Calculated properties

Crystal  Symmetry  System  Theory  Remark  Maximum stable charge state [e]
ordered ZnSe₀.₂₅S₀.₇₅  P4̄3m, cubic  Pd in an interstitial position (Pdᵢ), ordered alloy  r2SCAN with HSE06 band edges  a lower state may be missing; a charge may not be stable  2